| formula | space group | system | method | remark | result |
|---|---|---|---|---|---|
| MnP-type NiSi | - | (100) surface plane, t_film = 7.6 Å | DFT (PBEsol) | doubtful: it includes the strain energy of another functional's geometry | E_surf 2.56 J/m2 |
| WMoS4 | Pmmn | sheet, 1 layer | PBE0@PBE | - | CBM depth below vacuum 3.44 eV |
| cubic Al1 Ga3 N4 | Pm-3m | - | PBE+D3(BJ) | doubtful: it includes the strain energy of another functional's geometry | excess enthalpy over a mechanical mixture of Fm-3m AlN and Fm-3m GaN 34.65 meV atom⁻¹ |
| Ge4 S2 Se1 Te1 | - | neutral Ge-on-Se antisite in a sheet, 32-atom simulation cell | DFT (PBEsol) | - | thickness excluding van der Waals radii 2.971 angstrom; mean radial displacement of the defect's first coordination shell (positive outward) -0.121 angstrom; largest displacement magnitude among host-lattice atoms 0.216 angstrom |
| ScV2Ni2N5 | Cmmm | - | DFT (PBEsol) | doubtful: the cell and its end members may not have kept one structure | excess enthalpy over a mechanical mixture of P4/mmm ScV4N5 and P4/mmm ScNi4N5 -82.48 meV atom⁻¹ |
| trigonal C1 Ge1 Sn2 | P3m1 | (11-20) surface plane, t_film = 3.9 Å | DFT (PBE) | - | ionization potential (IP) 4.16 eV |
| orthorhombic As1 Nb1 P1 Ta1 | Imm2 | - | optB88-vdW | - | DOS within ~0.2 eV of E_F 0.164 states/eV per atom |
| Mo3 Se8 W1 | - | sheet | PET-MAD-S 1.6+D3(BJ) (machine-learned potential) | doubtful: the cell and its end members may not have kept one structure | enthalpy of mixing from the two-dimensional end members MoSe2 and WSe2 of the same structure type -0.675 meV atom⁻¹ |